DFT results

| Compound | System | Functional | Remark | Isotropic ⁷³Ge hyperfine coupling a [MHz] | Axial ⁷³Ge hyperfine coupling b (A∥ = a + 2b) [MHz] |
|---|---|---|---|---|---|
| diamond-cubic Ge | pair made of a C substitutional and a N substitutional, at the measured lattice, charge 0, spin 1/2, about C3v symmetry, nucleus: Ge with 4 Ge at 2.45 Å, 5.78 Å from the atom with the most spin, mean of 3 alike | PBEsol on HSE06 geometries | the isotropic part lacks core polarization | -3.37 | -0.70 |
| α-quartz GeO2 | pair made of Y substituting for Ge and H at an interstitial site, charge +1, spin 1/2, about C1 symmetry, nucleus: Ge with 4 O at 1.72 to 1.79 Å, 1.79 Å from the atom with the most spin | r2SCAN on HSE06 geometries | a lower, rearranged state exists; the isotropic part lacks core polarization | 24.7 | 0.47 |